{"formula": "Li2HgSnSeTe3", "sg": "Cm", "case": "+0.8% uniaxial strain along [010]", "xc": "HSE", "distance from selenium to the furthest atom in its first coordination sphere [Å]": 2.762, "mean transverse normal strain [%]": -0.253}